polar orthorhombic (Pca21) Hf0.5Zr0.5O2 with Y on 12.5% of the cation sites and compensating vacancies on 3.12% of the O sites, in-plane lattice fixed to the polar phase's (111) plane at +2% biaxial strain, most stable orientation of this phase, one Hf14Zr14Y4O62 special quasirandom structure by r2SCAN+rVV10 (remark: the best-oriented polar phase is strongly distorted) => effective coordination number of Y 6.6, mean bond distance of Y to its bonded neighbours 2.296 angstrom, effective coordination number of Hf 6.5, mean bond distance of Hf to its bonded neighbours 2.133 angstrom, effective coordination number of Zr 6.4, mean bond distance of Zr to its bonded neighbours 2.147 angstrom
antipolar orthorhombic (Pbca) ZrO2 with Y on 12.5% of the cation sites and W on 6.25% of the cation sites, stress-free, one quasi-random Zr26Y4W2O64 cell by r2SCAN+rVV10 => effective coordination number of Y 6.9, mean bond distance of Y to its bonded neighbours 2.269 angstrom, effective coordination number of Zr 6.7, mean bond distance of Zr to its bonded neighbours 2.147 angstrom, effective coordination number of W 6.1, mean bond distance of W to its bonded neighbours 1.960 angstrom
tetragonal (P42/nmc) HfO2 with Y on 12.5% of the cation sites and W on 6.25% of the cation sites, stress-free, one quasi-random Hf26Y4W2O64 cell by r2SCAN+rVV10 (remark: the tetragonal cell is distorted, and is tetragonal only on average) => effective coordination number of Y 7.5, mean bond distance of Y to its bonded neighbours 2.305 angstrom, effective coordination number of Hf 6.7, mean bond distance of Hf to its bonded neighbours 2.139 angstrom, effective coordination number of W 5.1, mean bond distance of W to its bonded neighbours 1.874 angstrom